Simulation summary

Formula; Case; Method; Remark; Result
a-GaZnO (Ga:Zn = 5:1); O atom (bonded to 3 Ga at 1.88 to 1.90 Å), defect-free quenched configuration #3; LAK on r²SCAN geometries; "such values missed their lab check; a learned potential made the glass"; ¹⁷O NMR quadrupolar coupling parameter C_Q 5.09 MHz
a-InGaO (In:Ga = 1:5); O atom (bonded to 1 In and 3 Ga at 1.87 to 2.65 Å), defect-free quenched configuration #3; r²SCAN with semicore states; "such values missed their lab check; a learned potential made the glass"; ¹⁷O NMR quadrupolar coupling parameter C_Q 2.94 MHz
amorphous multicomponent oxide with In, Ga and Zn cations in a mole ratio of 3:2:1; "O atom (bonded to 3 In and 1 Zn; 3.25 Å from the defect) at an O vacancy (charge 0; the missing O was bonded to 1 In, 1 Ga and 1 Zn; nearest metals Zn at 1.6 Å, Ga at 1.6 Å, In at 2.2 Å, Ga at 3.2 Å and Ga at 3.7 Å)"; LAK on r²SCAN geometries; "such values missed their lab check; a learned potential made the glass; the sign means little, as η is near 1"; ¹⁷O NMR quadrupolar coupling parameter C_Q -2.48 MHz
amorphous multicomponent oxide with In, Ga and Zn cations in a mole ratio of 2:3:1; "O atom (bonded to 1 In, 1 Ga and 1 Zn; 2.80 Å from the defect) at an O vacancy holding two H (charge +2; as one H on metal and a hydroxyl; the missing O was bonded to 1 In and 2 Ga; nearest metals Ga at 1.9 Å, In at 1.9 Å, Ga at 3.1 Å, Ga at 3.2 Å and Ga at 3.6 Å)"; HSE06 on r²SCAN geometries; "such values missed their lab check; a learned potential made the glass; includes a lasting rearrangement of the glass"; ¹⁷O NMR quadrupolar coupling parameter C_Q 5.48 MHz
a-InGaO (In:Ga = 2:1); "O atom (bonded to 3 In and 1 Ga; 2.48 Å from the defect) at interstitial H (charge +1; as a hydroxyl; nearest metals In at 2.6 Å, In at 2.6 Å, In at 2.8 Å, Ga at 2.8 Å and Ga at 3.0 Å)"; LAK on r²SCAN geometries; "such values missed their lab check; a learned potential made the glass"; ¹⁷O NMR quadrupolar coupling parameter C_Q -2.16 MHz
amorphous Ga-Zn oxide (Ga:Zn = 2:1); "O atom (bonded to 1 Ga and 2 Zn; 3.01 Å from the defect) at an O vacancy with one H 4.1 Å away (charge -1; as H on metal; the missing O was bonded to 2 Ga and 1 Zn; the metals nearest to the vacant site are Zn at 1.3 Å, Ga at 1.4 Å, Ga at 2.5 Å, Ga at 3.3 Å and Ga at 3.7 Å)"; r²SCAN; "such values missed their lab check; a learned potential made the glass; metals trap two of the electrons; includes a lasting rearrangement of the glass"; "¹⁷O NMR quadrupolar coupling parameter C_Q 4.38 MHz; asymmetry parameter η of the electric field gradient tensor 0.83"